Computed values

CsHgBrI2 (P21/m, #11) was studied in r²SCAN, where its avg. NN distance (I) equals 2.750 Å.

Within r²SCAN, Cs2ThCl4I2 (C2/m, #12) is found to have an avg. NN distance (I) of 3.120 Å.